First-principles data

## Nb$_2$VAu$_9$ in P$\bar{3}$m1
HSE06 results
remark: doubtful: the cell and its end members may not have kept one structure
energy of mixing from VAu3 and NbAu3 in the Pm-3m structure: -76.15 meV/atom